Calculated properties

non-crystalline InGaZnO4, O atom (bonded to 1 In, 1 Ga and 2 Zn at 1.95 to 2.17 Å), defect-free, quenched sample 7 by r2SCAN with semicore states (remark: such values missed their lab check; a learned potential made the glass) -> quadrupole coupling C_Q of ¹⁷O 1.79 MHz
amorphous In-Ga-Zn-O (In:Ga:Zn = 4:1:1), O atom (neighbours Ga at 1.90 Å (which has 4 O), In at 2.23 Å (5 O), In at 2.26 Å (6 O), In at 2.28 Å (6 O); 3.59 Å from the defect) at an O vacancy holding one H (charge -1; as H on metal; the missing O was bonded to 1 In and 2 Ga; nearest metals Zn at 1.7 Å, In at 1.8 Å, In at 2.3 Å, In at 2.4 Å and Ga at 3.5 Å) by DFT (r2SCAN) (remark: such values missed their lab check; a learned potential made the glass; metals trap two of the electrons, and in HSE06 such forms are almost never as stable as charge +1) -> quadrupole coupling C_Q of ¹⁷O 2.14 MHz, field-gradient asymmetry η 0.16
amorphous In-Ga-Zn-O (In:Ga:Zn = 4:2:3), O atom (bonded to 1 In, 1 Ga and 1 Zn at 1.82 to 2.11 Å), defect-free, quenched sample 6 by HSE06 on r2SCAN geometries (remark: such values missed their lab check; a learned potential made the glass) -> quadrupole coupling C_Q of ¹⁷O 4.63 MHz
amorphous In-Zn-O with In:Zn = 1:1, O atom (bonded to 4 In; to 3 In without the defect; 3.47 Å from the defect) at an O vacancy holding one H (charge +1; as H on metal; the missing O was bonded to 4 In; nearest metals In at 2.1 Å, In at 2.1 Å, In at 2.4 Å, In at 2.5 Å and In at 3.6 Å) by HSE06 on r2SCAN geometries (remark: such values missed their lab check; a learned potential made the glass) -> quadrupole coupling C_Q of ¹⁷O 3.26 MHz
amorphous In-Ga-Zn-O (In:Ga:Zn = 2:1:1), O atom (bonded to 1 In, 1 Ga and 1 Zn; 2.93 Å from the defect) at interstitial H (charge -1; as H on metal; nearest metals Zn at 1.6 Å, Zn at 1.7 Å, In at 2.6 Å, Ga at 2.9 Å and Zn at 3.2 Å) by LAK on r2SCAN geometries (remark: such values missed their lab check; a learned potential made the glass; usually not the lowest form at this charge; includes a lasting rearrangement of the glass) -> quadrupole coupling C_Q of ¹⁷O -2.10 MHz
amorphous In-Ga-Zn oxide (In:Ga:Zn = 1:3:2), O atom (bonded to 3 Ga; 2.40 Å from the defect) at an O vacancy holding one H (charge +1; as H on metal; the missing O was bonded to 2 In and 1 Ga; nearest metals Ga at 1.8 Å, In at 2.1 Å, In at 2.2 Å, Ga at 3.1 Å and Ga at 3.2 Å) by LAK on r2SCAN geometries (remark: such values missed their lab check; a learned potential made the glass) -> quadrupole coupling C_Q of ¹⁷O 3.96 MHz